First-principles data

| formula | symmetry | system | measured | theory | remark | result |
|---|---|---|---|---|---|---|
| hexagonal niobium phosphide | #187 | - | - | DFT (r2SCAN) | - | critical tensile strain εc at peak stress 24 %; ideal tensile strength along the c axis 47.5 GPa |
| monoclinic Sr2NdMn3O9 | #15 | - | - | PBEsol+DMFT at 600 K, paramagnetic | 4f moments left out; 4f levels left out | largest unscreened (instantaneous) local moment along one axis within DMFT 3.57 Bohr magnetons; largest persistent on-site moment along one axis in the paramagnetic DMFT solution 3.39 Bohr magnetons; band gap of the paramagnetic state from DMFT 0.0 eV |
| chalcopyrite lithium aluminum telluride | - | - | - | HSEsol | - | calculated band-gap energy 2.96 eV |
| orthorhombic RbCu2Br3 | #63 | - | - | r2SCAN+rVV10 | - | heat of formation -0.90 eV atom⁻¹ |
| tetragonal FeCo4Ga5 | #123 | - | - | DFT (r2SCAN) | - | heat of formation -0.15 eV atom⁻¹ |
| Mg2CdTeSe2 | Cmc21 | - | - | HSEsol | the crystal is unstable | reaction energy ΔE_rxn for decomposition releasing Se(s) 1.562 eV per Se atom |
| BaAl2O4 | P6322 | - | - | DD-RSH-CAM with spin-orbit coupling | - | calculated energy by which the lowest direct gap exceeds the band gap with the DD-RSH-CAM functional 0.15 eV |
| orthorhombic Sr3AlSb3 | #64 | - | band gap = 0.7 eV | hybrid DFT (HSE06) | - | calculated smallest valence-to-conduction band separation at the same k-point 1.05 eV; calculated energy gap including spin-orbit interaction 0.86 eV |
| Cs3Ca2I2Br5 | I4/mmm | - | - | diffusion Monte Carlo on cohesion (with LDA's fixed nodes, against r2SCAN) | - | change in cohesive energy on going from DFT to diffusion QMC 0.05 eV atom⁻¹ |
| tetragonal CaMn2SnO6 | #86 | - | - | r2SCAN+U | - | largest site-resolved magnetic moment 4.08 Bohr magnetons; μ_0M_s 0.84 T; magnitude of the spin polarisation P at the Fermi energy 100 %; ferromagnetic stabilization energy relative to the lowest competing magnetic order 9 meV per magnetic atom |
| BaBi2O6 | P-31m | - | optical gap = 2.6 eV (diffuse reflectance) | hybrid DFT (HSE06) | - | calculated band-gap energy 2.85 eV |
| Ti3NbAl2 | P-3m1 | (10-11) surface | - | DFT (r2SCAN) | - | surface formation energy 2.28 J/m^2 |